Simulation summary

According to r²SCAN, RbMn$_2$AsPo [I4mm, no. 107] has a density of 5.50 g/cm³ and a cohesive energy of 3.12 eV/atom.
At the r2SCAN+rVV10 level, Li$_5$NS [P6$_3$/mmc, no. 194] shows a density of 1.71 g/cm³, an energy above competing phases of 91 meV/atom and a cohesive energy of 3.10 eV/atom.
According to r²SCAN, orthorhombic KTi2H7 [Amm2] has a density of 2.03 g/cm³ and a cohesive energy of 2.97 eV/atom.
According to r²SCAN, Ti$_3$SbH$_3$ [Pm-3n, no. 223] has a density of 5.82 g/cm³, an energy above competing phases of 12 meV/atom, a cohesive energy of 3.92 eV/atom and a states at Fermi level of 0.35 per eV per atom.